compound  space group  system  theory  surface formation energy [J m-2]
β-Zn2V2O7  C2/m  (010) surface  r²SCAN  0.66
(110)-oriented SrAg<sub>2</sub>GeS<sub>4</sub> surface  #40  -  r²SCAN+rVV10  0.52
(10-12)-oriented Ca<sub>3</sub>Mg<sub>2</sub>As<sub>3</sub> surface  #193  -  r²SCAN+rVV10  0.66
(331)-oriented LaPt<sub>4</sub>Hg surface  #216  -  DFT-LDA  1.79
(0001)-oriented Hf<sub>5</sub>NiSb<sub>3</sub> surface  #193  NSP calculation  r²SCAN  1.46
(21-30)-oriented CoZn<sub>3</sub> surface  #194  -  r²SCAN+rVV10  1.50
Zr4W3Mo3Re2  P-6m2  (10-10) surface  r²SCAN  2.80
Bi3HfTiTa11O36  P1  (20-1) surface  r²SCAN  0.91